1. Ge(100) (Fd-3m) deposited on InGaN2(100) (Pmc21) [wurtzite (11-20)]: r2SCAN+rVV10 ideal work of separation (W_sep) 2.06 J m⁻², shortest interatomic distance across the interface 1.94 angstrom, interfacial dipole 0.748 eV